Computed values

amorphous mixed oxide of indium, gallium and zinc in the atomic proportions 3:2:1, In atom (bonded to 6 O; 2.94 Å from the defect) at interstitial H (charge -1; as H on metal; nearest metals Ga at 1.7 Å, Zn at 1.7 Å, Ga at 2.4 Å, In at 2.9 Å and In at 2.9 Å) by r2SCAN (remark: not checked against measurements; a learned potential made the glass; usually not the lowest form at this charge; without the cell's charged background, about 0.2 eV higher per unit of positive charge; with the core hole its sign may differ) => initial-state In 1s binding-energy shift (relative to its element's mean in the defect-free film) -0.54 eV, initial-state In 1s binding-energy shift (relative to the same atom without the defect) -0.02 eV
amorphous mixed oxide of indium, gallium and zinc in the atomic proportions 5:1:3, In atom (neighbours O at 2.06, 2.06, 2.06, 2.09 and 2.25 Å; nearest metal Ga at 3.05 Å), non-defective cell, melt-quench realization 6 by r2SCAN (remark: not checked against measurements; a learned potential made the glass) => initial-state In 1s binding-energy shift (relative to its element's mean in the defect-free film) -0.17 eV
amorphous In-Ga-Zn oxide (In:Ga:Zn = 5:1:6), In atom (bonded to 4 O; to 5 O without the defect; 2.37 Å from the defect) at an O vacancy (charge 0; the missing O was bonded to 2 In and 1 Ga; nearest metals In at 1.6 Å, Ga at 1.7 Å, In at 2.4 Å, Zn at 3.3 Å and In at 3.6 Å) by r2SCAN (remark: not checked against measurements; a learned potential made the glass; it may ionize in a larger cell; with the core hole its sign may differ) => initial-state In 1s binding-energy shift (relative to its element's mean in the defect-free film) 0.41 eV, initial-state In 1s binding-energy shift (relative to the same atom without the defect) 0.37 eV
amorphous In-Ga mixed oxide with a molar In-to-Ga ratio of 1:2, In atom (bonded to 6 O; to 5 O without the defect; 3.41 Å from the defect) at an O vacancy (charge 0; the missing O was bonded to 3 Ga; nearest metals Ga at 1.5 Å, Ga at 1.6 Å, Ga at 2.6 Å, In at 3.1 Å and Ga at 3.4 Å) by r2SCAN (remark: not checked against measurements; a learned potential made the glass; with the core hole its sign may differ) => initial-state In 1s binding-energy shift (relative to its element's mean in the defect-free film) -0.58 eV, initial-state In 1s binding-energy shift (relative to the same atom without the defect) -0.26 eV
amorphous In-Zn mixed oxide with a molar In-to-Zn ratio of 2:1, In atom (bonded to 5 O; 3.77 Å from the defect) at an O vacancy (charge +2; the missing O was bonded to 2 In and 2 Zn; nearest metals Zn at 2.0 Å, In at 2.2 Å, Zn at 2.3 Å, In at 2.4 Å and In at 3.6 Å) by r2SCAN (remark: not checked against measurements; a learned potential made the glass; includes a lasting rearrangement of the glass; without the cell's charged background, about 0.2 eV higher per unit of positive charge; with the core hole its sign may differ) => initial-state In 1s binding-energy shift (relative to its element's mean in the defect-free film) 0.61 eV, initial-state In 1s binding-energy shift (relative to the same atom without the defect) 0.11 eV
amorphous mixed oxide of indium, gallium and zinc in the atomic proportions 2:1:1, In atom (bonded to 5 O; 3.97 Å from the defect) at an O vacancy holding one H (charge -1; as H on metal; the missing O was bonded to 1 In, 2 Ga and 1 Zn; nearest metals Ga at 1.6 Å, Ga at 1.6 Å, Zn at 2.1 Å, In at 2.1 Å and In at 3.7 Å) by r2SCAN (remark: not checked against measurements; a learned potential made the glass; it may ionize in a larger cell; metals trap two of the electrons, and in HSE06 such forms are almost never as stable as charge +1; without the cell's charged background, about 0.2 eV higher per unit of positive charge; with the core hole its sign may differ) => initial-state In 1s binding-energy shift (relative to its element's mean in the defect-free film) 0.17 eV, initial-state In 1s binding-energy shift (relative to the same atom without the defect) -0.06 eV
amorphous mixed oxide of indium, gallium and zinc in the atomic proportions 10:1:1, In atom (bonded to 5 O; to 6 O without the defect; 2.90 Å from the defect) at an O vacancy holding one H (charge +1; as H on metal; the missing O was bonded to 4 In; nearest metals In at 2.1 Å, In at 2.1 Å, In at 2.5 Å, In at 2.9 Å and Zn at 3.7 Å) by r2SCAN (remark: not checked against measurements; a learned potential made the glass; without the cell's charged background, about 0.2 eV higher per unit of positive charge; with the core hole its sign may differ) => initial-state In 1s binding-energy shift (relative to its element's mean in the defect-free film) 0.14 eV, initial-state In 1s binding-energy shift (relative to the same atom without the defect) -0.26 eV
amorphous In-Ga-Zn oxide (In:Ga:Zn = 4:1:1), In atom (bonded to 5 O; 3.88 Å from the defect) at an O vacancy holding one H (charge -1; as H on metal; the missing O was bonded to 3 In and 1 Zn; nearest metals In at 1.9 Å, Zn at 2.2 Å, In at 2.3 Å, In at 2.5 Å and Ga at 3.2 Å) by r2SCAN (remark: not checked against measurements; a learned potential made the glass; it may ionize in a larger cell; metals trap two of the electrons, and in HSE06 such forms are almost never as stable as charge +1; without the cell's charged background, about 0.2 eV higher per unit of positive charge; with the core hole its sign may differ) => initial-state In 1s binding-energy shift (relative to its element's mean in the defect-free film) -0.14 eV, initial-state In 1s binding-energy shift (relative to the same atom without the defect) -0.21 eV
amorphous mixed oxide of indium, gallium and zinc in the atomic proportions 3:1:1, In atom (bonded to 6 O; 3.57 Å from the defect) at an O vacancy holding one H (charge +1; as H on metal; the missing O was bonded to 2 In, 1 Ga and 1 Zn; nearest metals Ga at 1.7 Å, In at 2.2 Å, In at 2.3 Å, Zn at 2.7 Å and Ga at 3.2 Å) by r2SCAN (remark: not checked against measurements; a learned potential made the glass; includes a lasting rearrangement of the glass; without the cell's charged background, about 0.2 eV higher per unit of positive charge; with the core hole its sign may differ) => initial-state In 1s binding-energy shift (relative to its element's mean in the defect-free film) -0.31 eV, initial-state In 1s binding-energy shift (relative to the same atom without the defect) -0.08 eV
amorphous In-Ga oxide (In:Ga = 2:1), In atom (bonded to 5 O; 3.65 Å from the defect) at an O vacancy (charge 0; the missing O was bonded to 2 In and 1 Ga; nearest metals In at 1.7 Å, Ga at 1.9 Å, In at 2.4 Å, In at 3.4 Å and In at 3.4 Å) by r2SCAN (remark: not checked against measurements; a learned potential made the glass; it may ionize in a larger cell; with the core hole its sign may differ) => initial-state In 1s binding-energy shift (relative to its element's mean in the defect-free film) -0.02 eV, initial-state In 1s binding-energy shift (relative to the same atom without the defect) -0.03 eV
a-InGaZnO4 (cooling rate 3 K/ps), In atom (with a share of the trapped electrons; neighbours O at 2.14, 2.20, 2.21, 2.24 and 2.65 Å; nearest metal In at 2.67 Å; 5.9 Å from the defect) at interstitial H (charge -1; as a hydroxyl; nearest metals Ga at 2.4 Å, Zn at 2.4 Å, In at 2.5 Å, In at 2.8 Å and Ga at 3.3 Å) by r2SCAN (remark: not checked against measurements; a learned potential made the glass; it may ionize in a larger cell; metals trap two of the electrons, and in HSE06 such forms are almost never as stable as charge +1; includes a lasting rearrangement of the glass; without the cell's charged background, about 0.2 eV higher per unit of positive charge; with the core hole its sign may differ) => initial-state In 1s binding-energy shift (relative to its element's mean in the defect-free film) 0.10 eV, initial-state In 1s binding-energy shift (relative to the same atom without the defect) -0.38 eV
amorphous In2O3, In atom (bonded to 6 O; 3.44 Å from the defect) at an O vacancy holding one H (charge +1; as H on metal; the missing O was bonded to 4 In; nearest metals In at 2.0 Å, In at 2.4 Å, In at 2.5 Å, In at 2.6 Å and In at 3.4 Å) by r2SCAN (remark: not checked against measurements; a learned potential made the glass; without the cell's charged background, about 0.2 eV higher per unit of positive charge; with the core hole its sign may differ) => initial-state In 1s binding-energy shift (relative to its element's mean in the defect-free film) -0.18 eV, initial-state In 1s binding-energy shift (relative to the same atom without the defect) 0.00 eV
amorphous mixed oxide of indium, gallium and zinc in the atomic proportions 2:3:1, In atom (bonded to 5 O; 3.24 Å from the defect) at an O vacancy holding one H (charge +1; as H on metal; the missing O was bonded to 1 In, 1 Ga and 1 Zn; nearest metals In at 1.7 Å, Zn at 2.1 Å, Ga at 2.4 Å, In at 3.2 Å and In at 3.4 Å) by r2SCAN (remark: not checked against measurements; a learned potential made the glass; includes a lasting rearrangement of the glass; without the cell's charged background, about 0.2 eV higher per unit of positive charge; with the core hole its sign may differ) => initial-state In 1s binding-energy shift (relative to its element's mean in the defect-free film) 0.09 eV, initial-state In 1s binding-energy shift (relative to the same atom without the defect) -0.07 eV
amorphous mixed oxide of indium, gallium and zinc in the atomic proportions 1:1:2, In atom (bonded to 5 O; to 6 O without the defect; 3.34 Å from the defect) at an O vacancy holding two H (charge 0; as two H on metals; the missing O was bonded to 1 In, 1 Ga and 2 Zn; nearest metals In at 2.1 Å, Zn at 2.1 Å, Zn at 2.1 Å, Ga at 2.5 Å and Zn at 3.4 Å) by r2SCAN (remark: not checked against measurements; a learned potential made the glass; with the core hole its sign may differ) => initial-state In 1s binding-energy shift (relative to its element's mean in the defect-free film) 0.00 eV, initial-state In 1s binding-energy shift (relative to the same atom without the defect) 0.11 eV
amorphous In-Ga oxide (In:Ga = 3:1), In atom (bonded to 5 O; to 6 O without the defect; 2.37 Å from the defect) at an O vacancy (charge 0; the missing O was bonded to 3 In and 1 Ga; nearest metals In at 1.5 Å, In at 2.4 Å, Ga at 2.5 Å, In at 2.6 Å and In at 2.8 Å) by r2SCAN (remark: not checked against measurements; a learned potential made the glass; it may ionize in a larger cell; includes a lasting rearrangement of the glass; with the core hole its sign may differ) => initial-state In 1s binding-energy shift (relative to its element's mean in the defect-free film) 0.15 eV, initial-state In 1s binding-energy shift (relative to the same atom without the defect) 0.16 eV
amorphous mixed oxide of indium, gallium and zinc in the atomic proportions 2:1:2, In atom (with a share of the trapped electrons; neighbours O at 2.11, 2.17, 2.22 and 2.31 Å; nearest metal In at 2.84 Å; 2.1 Å from the defect) at an O vacancy with one H 2.9 Å away (charge -1; as H on metal; the missing O was bonded to 2 Ga and 1 Zn; the metals nearest to the vacant site are In at 2.1 Å, In at 2.1 Å, Zn at 2.2 Å, Zn at 3.3 Å and Ga at 3.4 Å) by r2SCAN (remark: not checked against measurements; a learned potential made the glass; it may ionize in a larger cell; metals trap two of the electrons, and in HSE06 such forms are almost never as stable as charge +1; includes a lasting rearrangement of the glass; without the cell's charged background, about 0.2 eV higher per unit of positive charge; with the core hole its sign may differ) => initial-state In 1s binding-energy shift (relative to its element's mean in the defect-free film) 0.41 eV, initial-state In 1s binding-energy shift (relative to the same atom without the defect) 0.30 eV
amorphous mixed oxide of indium, gallium and zinc in the atomic proportions 1:4:1, In atom (bonded to 6 O; 3.46 Å from the defect) at interstitial H (charge -1; as a hydroxyl; nearest metals Ga at 2.3 Å, Ga at 2.5 Å, Ga at 2.5 Å, Ga at 2.9 Å and In at 3.3 Å) by r2SCAN (remark: not checked against measurements; a learned potential made the glass; metals trap two of the electrons, and in HSE06 such forms are almost never as stable as charge +1; includes a lasting rearrangement of the glass; without the cell's charged background, about 0.2 eV higher per unit of positive charge; with the core hole its sign may differ) => initial-state In 1s binding-energy shift (relative to its element's mean in the defect-free film) -0.20 eV, initial-state In 1s binding-energy shift (relative to the same atom without the defect) 0.12 eV
amorphous In-Zn mixed oxide with a molar In-to-Zn ratio of 1:2, In atom (bonded to 4 O; to 5 O without the defect; 1.85 Å from the defect) at an O vacancy with one H 2.6 Å away (charge -1; as H on metal; the missing O was bonded to 2 In and 1 Zn; the metals nearest to the vacant site are Zn at 1.7 Å, In at 1.7 Å, In at 1.9 Å, In at 3.2 Å and Zn at 3.7 Å) by r2SCAN (remark: not checked against measurements; a learned potential made the glass; metals trap two of the electrons, and in HSE06 such forms are almost never as stable as charge +1; without the cell's charged background, about 0.2 eV higher per unit of positive charge; with the core hole its sign may differ) => initial-state In 1s binding-energy shift (relative to its element's mean in the defect-free film) 0.71 eV, initial-state In 1s binding-energy shift (relative to the same atom without the defect) 0.68 eV
amorphous In-Zn mixed oxide with a molar In-to-Zn ratio of 1:1, In atom (neighbours O at 2.13, 2.14, 2.15, 2.15, 2.27 and 2.51 Å; nearest metal In at 3.24 Å; 2.68 Å from the defect) at interstitial H (charge +1; as a hydroxyl; nearest metals In at 2.6 Å, In at 2.7 Å, In at 2.7 Å, In at 2.8 Å and In at 2.9 Å) by r2SCAN (remark: not checked against measurements; a learned potential made the glass; without the cell's charged background, about 0.2 eV higher per unit of positive charge; with the core hole its sign may differ) => initial-state In 1s binding-energy shift (relative to its element's mean in the defect-free film) 0.42 eV, initial-state In 1s binding-energy shift (relative to the same atom without the defect) 0.29 eV
amorphous mixed oxide of indium, gallium and zinc in the atomic proportions 1:3:6, In atom (bonded to 6 O; 3.56 Å from the defect) at interstitial H (charge -1; as a hydroxyl; nearest metals Zn at 2.6 Å, Zn at 2.6 Å, Zn at 2.6 Å, Ga at 2.6 Å and Zn at 2.8 Å) by r2SCAN (remark: not checked against measurements; a learned potential made the glass; it may ionize in a larger cell; metals trap two of the electrons, and in HSE06 such forms are almost never as stable as charge +1; includes a lasting rearrangement of the glass; without the cell's charged background, about 0.2 eV higher per unit of positive charge; with the core hole its sign may differ) => initial-state In 1s binding-energy shift (relative to its element's mean in the defect-free film) -0.30 eV, initial-state In 1s binding-energy shift (relative to the same atom without the defect) -0.04 eV
amorphous mixed oxide of indium, gallium and zinc in the atomic proportions 1:2:1, In atom (bonded to 6 O; 3.07 Å from the defect) at an O vacancy with one H 3.5 Å away (charge -1; as H on metal; the missing O was bonded to 1 In and 2 Ga; the metals nearest to the vacant site are In at 1.5 Å, Ga at 1.7 Å, In at 2.6 Å, Ga at 2.9 Å and Ga at 3.2 Å) by r2SCAN (remark: not checked against measurements; a learned potential made the glass; metals trap two of the electrons, and in HSE06 such forms are almost never as stable as charge +1; without the cell's charged background, about 0.2 eV higher per unit of positive charge; with the core hole its sign may differ) => initial-state In 1s binding-energy shift (relative to its element's mean in the defect-free film) -0.42 eV, initial-state In 1s binding-energy shift (relative to the same atom without the defect) -0.11 eV
amorphous In-Zn oxide (In:Zn = 1:5), In atom (bonded to 5 O; 3.83 Å from the defect) at an O vacancy (charge +2; the missing O was bonded to 4 Zn; nearest metals Zn at 1.9 Å, Zn at 2.2 Å, Zn at 2.5 Å, Zn at 2.5 Å and Zn at 3.3 Å) by r2SCAN (remark: not checked against measurements; a learned potential made the glass; without the cell's charged background, about 0.2 eV higher per unit of positive charge; with the core hole its sign may differ) => initial-state In 1s binding-energy shift (relative to its element's mean in the defect-free film) 0.19 eV, initial-state In 1s binding-energy shift (relative to the same atom without the defect) 0.27 eV
amorphous In-Zn mixed oxide with a molar In-to-Zn ratio of 5:1, In atom (bonded to 5 O; 3.62 Å from the defect) at an O vacancy with one H 2.3 Å away (charge -1; as H on metal; the missing O was bonded to 1 In and 2 Zn; the metals nearest to the vacant site are Zn at 1.5 Å, Zn at 1.6 Å, In at 1.8 Å, In at 3.0 Å and In at 3.7 Å) by r2SCAN (remark: not checked against measurements; a learned potential made the glass; it may ionize in a larger cell; metals trap two of the electrons, and in HSE06 such forms are almost never as stable as charge +1; without the cell's charged background, about 0.2 eV higher per unit of positive charge; with the core hole its sign may differ) => initial-state In 1s binding-energy shift (relative to its element's mean in the defect-free film) 0.02 eV, initial-state In 1s binding-energy shift (relative to the same atom without the defect) 0.08 eV
amorphous In-Ga-Zn oxide (In:Ga:Zn = 2:1:3), In atom (bonded to 6 O; 3.57 Å from the defect) at interstitial H (charge -1; as a hydroxyl; nearest metals Zn at 2.5 Å, Zn at 2.6 Å, In at 2.8 Å, Ga at 3.0 Å and In at 3.2 Å) by r2SCAN (remark: not checked against measurements; a learned potential made the glass; it may ionize in a larger cell; metals trap two of the electrons, and in HSE06 such forms are almost never as stable as charge +1; includes a lasting rearrangement of the glass; without the cell's charged background, about 0.2 eV higher per unit of positive charge; with the core hole its sign may differ) => initial-state In 1s binding-energy shift (relative to its element's mean in the defect-free film) 0.08 eV, initial-state In 1s binding-energy shift (relative to the same atom without the defect) 0.35 eV
amorphous In-Ga mixed oxide with a molar In-to-Ga ratio of 1:1, In atom (bonded to 6 O; 3.88 Å from the defect) at an O vacancy holding one H (charge +1; as H on metal; the missing O was bonded to 1 In and 2 Ga; nearest metals Ga at 1.9 Å, In at 2.2 Å, Ga at 2.4 Å, Ga at 2.9 Å and Ga at 3.5 Å) by r2SCAN (remark: not checked against measurements; a learned potential made the glass; without the cell's charged background, about 0.2 eV higher per unit of positive charge; with the core hole its sign may differ) => initial-state In 1s binding-energy shift (relative to its element's mean in the defect-free film) 0.23 eV, initial-state In 1s binding-energy shift (relative to the same atom without the defect) 0.24 eV
amorphous mixed oxide of indium, gallium and zinc in the atomic proportions 3:1:2, In atom (with a share of the trapped electrons; neighbours O at 2.15, 2.17, 2.23 and 2.23 Å; nearest metal In at 2.78 Å; 4.21 Å from the defect) at interstitial H (charge -1; as a hydroxyl; nearest metals Ga at 2.3 Å, Zn at 2.5 Å, In at 2.6 Å, In at 2.8 Å and Zn at 2.8 Å) by r2SCAN (remark: not checked against measurements; a learned potential made the glass; it may ionize in a larger cell; metals trap two of the electrons, and in HSE06 such forms are almost never as stable as charge +1; without the cell's charged background, about 0.2 eV higher per unit of positive charge; with the core hole its sign may differ) => initial-state In 1s binding-energy shift (relative to its element's mean in the defect-free film) 0.10 eV, initial-state In 1s binding-energy shift (relative to the same atom without the defect) -0.15 eV